Computed values

1. a shorted capacitor of polar (Pca21) HfO2 (001) between Ti-ended TiN(111) electrodes, 8 cation planes thick, rock-salt TiN strained to fit the film, abrupt single-domain model, polarization counted from cubic fluorite: r2SCAN+rVV10 (remark: this method missed its lab check; includes any change in the interface's bonding) change in the interfacial barrier E_C − E_F on ferroelectric switching (P away from minus toward the electrode) 0.01 eV, change in electron barrier height on polarisation reversal (away from the electrode minus towards it, rescaled to a thick film) 0.01 eV, effective screening length 0.000 angstrom